[optB88-vdW//rev-vdW-DF2] CH₂CHCHCH₂(a) → CH₂CHCCH₂(a) + H(a) on the Rh(211) surface with a preadsorbed oxygen density of 5.6 atoms/nm², 1.07 nm² cell (remark: the same calculation in rev-vdW-DF2 missed its lab check on clean surfaces' barriers; the layer rearranges into a higher form than its reference, and a lower one may exist; the search may have missed a lower arrangement of the layer): activation barrier relative to the adsorbed reactant = 1.31 eV, Ea of the reverse step, with the products adsorbed apart as the reference = 0.58 eV, change in transition-state energy from the clean surface, with both energies relative to the gas = 0.88 eV
[RPBE//rev-vdW-DF2] BH₃(a) → BH₂(a) + H(a) on the Ir(111) surface with a preadsorbed boron density of 21.3 atoms/nm², 1.03 nm² cell (remark: the surface itself rearranges; the layer rearranges into a higher form than its reference, and a lower one may exist; the search may have missed a lower arrangement of the layer): activation barrier relative to the adsorbed reactant = 0.29 eV, Ea of the reverse step, with the products adsorbed apart as the reference = 1.30 eV, transition-state energy relative to the gas-phase reactant = -1.59 eV
[r2SCAN+rVV10//rev-vdW-DF2] reaction Ru(dmpd)2* → Ru(dmpd)* + dmpd* on Ru(0001) precovered with 5.0 O per nm², 1.59 nm² cell, dmpd: 2,4-dimethylpentadienyl (remark: the same calculation in rev-vdW-DF2 missed its lab check on clean surfaces' barriers; DFT didn't follow the whole path): activation barrier relative to the adsorbed reactant = 0.59 eV